Simulation summary

Formula	System	Theory	Remark	Result
an O vacancy near the interface of HfO2/SiO2 on Si0.75Ge0.25(001) strained to Si	2.2 Å into the amorphous SiO2 from interface 1, the upper (001) face of Si0.75Ge0.25 against SiO2, at a site bonded to 2 Si	HSE06	one site in one model; one charge is only metastable; not converged with the cell's size; this method missed its lab check	energy of the +2/+1 transition level relative to the valence-band edge of Si0.75Ge0.25 -1.20 eV; energy from the +2/+1 defect transition level up to the Si0.75Ge0.25 CBM 2.11 eV; ε(+2/+1) − E_VBM, a-SiO2 2.86 eV; depth of the (+2/+1) defect level below the conduction band edge of amorphous SiO2 4.61 eV; ε(+2/+1) − E_VBM, a-HfO2 2.26 eV; depth of the (+2/+1) defect level below the conduction band edge of amorphous HfO2 3.30 eV
interstitial H near SiO2 on Si-strained Si0.75Ge0.25(001)	2.0 Å from interface 2 in a-SiO2, bonded to 1 O for q = +1 and to 1 H for q = -1	r2SCAN	one site in one model; a metastable level in HSE06; the defect moves or rebonds away from this site; its depth differs with its charge; the same calculation in HSE06 missed its lab check	energy of the 0/-1 transition level relative to the valence-band edge of Si0.75Ge0.25 0.34 eV
V_Ge near the interface of a pseudomorphic Si0.75Ge0.25 epilayer on Si(001)	at a depth of 7.6 Å in the Si0.75Ge0.25 from interface 1, with 2 Ge + 2 Si as nearest neighbors	HSE06	one site in one model; this method missed its lab check	energy of the 0/-1 transition level relative to the valence-band edge of Si0.75Ge0.25 0.47 eV; energy from the 0/-1 defect transition level up to the Si0.75Ge0.25 CBM 0.44 eV; (0/-1) charge transition level above the Si VBM 0.73 eV; (0/-1) charge transition level below the CBM of Si 0.40 eV